Compound; Symmetry; Functional; Result
monoclinic Zr2Au6Zn; C2/m, monoclinic; r2SCAN meta-GGA; average interband ε₂ between 800 and 2500 nm 31
monoclinic ScZr5N6; C2/m, monoclinic; r2SCAN meta-GGA; "400–700 nm absorption cross section per volume of a sphere in water in the small-particle limit 63 μm²/μm³; 700–1350 nm absorption cross section per volume of a sphere in water in the small-particle limit 0.89 μm²/μm³"
monoclinic Li4RuSiO6; C2, monoclinic; r2SCAN meta-GGA; "effective density of states in the valence band at room temperature 1.8e+20 per cm³; energy separation to the next valence band of the same spin 2.30 eV; splitting between the highest spin-up and highest spin-down valence states 0.65 eV"
Li2Mg2Si4O11; P-1; r2SCAN meta-GGA; CBM effective mass 0.50 m0
tetragonal ScMnGa5; P4/mmm, tetragonal; r2SCAN meta-GGA; largest on-site spin moment (sphere-integrated) 2.88 μB
orthorhombic BaCaPtSi3; Fmmm, orthorhombic; r2SCAN meta-GGA; average interband ε₂ between 800 and 2500 nm 21
orthorhombic La2NTe; Cccm, orthorhombic; r2SCAN+rVV10 shifted to the HSE06 gap; "na(589 nm) 3.13; refractive index nb at 589 nm 3.08; c-axis refractive index at 589 nm 3.15"
triclinic C10H10O2; P-1, triclinic; r2SCAN+rVV10; "elastic stiffness C11 28.2 GPa; elastic stiffness C12 5.0 GPa; elastic stiffness C13 22.6 GPa; elastic stiffness C22 18.8 GPa; elastic stiffness C23 3.9 GPa; elastic stiffness C33 50.1 GPa"
tetragonal SrZn2Si2; P4/nmm, tetragonal; r2SCAN meta-GGA; average interband ε₂ between 800 and 2500 nm 16
cubic Sr2YAsO6; Fm-3m, cubic; r2SCAN meta-GGA; "G 84.7 GPa; elastic modulus 216 GPa; transverse contraction ratio 0.27; volumetric mass density 5.56 g/cm^3; bulk modulus 159 GPa; AU 0.32"
hexagonal Y3Mg3PtZn2; P-62m, hexagonal; r2SCAN meta-GGA; "4d orbital population per Y atom (occupied states) 2.4; occupied Y 4d band center relative to the Fermi level -1.54 eV; 5d orbital population per Pt atom (occupied states) 9.3; occupied Pt 5d band center relative to the Fermi level -3.37 eV; 3d orbital population per Zn atom (occupied states) 9.9; occupied Zn 3d band center relative to the Fermi level -7.13 eV"
orthorhombic Ni14PtSn; Amm2, orthorhombic; r2SCAN meta-GGA; "5p orbital population per Sn atom (occupied states) 3.1; occupied Sn 5p band center relative to the Fermi level -5.08 eV"
YRhIr2B; P4/mmm; r2SCAN meta-GGA; "interband part of Im ε(ω) at a photon energy of 0.5 eV 20; interband part of Im ε(ω) at a photon energy of 0.75 eV 21; interband part of Im ε(ω) at a photon energy of 1 eV 16; interband part of Im ε(ω) at a photon energy of 1.25 eV 19; interband part of Im ε(ω) at a photon energy of 1.5 eV 16; interband part of Im ε(ω) at a photon energy of 2 eV 23"
tetragonal Ca2Zn4InGe3; P-4m2, tetragonal; r2SCAN meta-GGA; "unscreened plasma frequency 4.36 eV; root-mean-square Fermi velocity 8.83 ×10⁵ m/s; ρ·λ 25.8 ×10⁻¹⁶ Ω m²; minimum unscreened plasma frequency 1.24 eV; largest principal plasma frequency 5.27 eV; electrical resistivity times electron mean free path (ρ·λ) for transport along the best axis 18.0 ×10⁻¹⁶ Ω m²"
triclinic C15H12AgF3N4O3S; P-1, triclinic; HSE06 hybrid DFT; "calculated lowest direct bandgap 4.01 eV; calculated energy gap including spin-orbit interaction 3.96 eV"
Ta3SiN4; Pm-3m; r2SCAN meta-GGA; "N(EF) with SOC 0.36 per eV per atom; atomization energy per atom with SOC 6.32 eV per atom"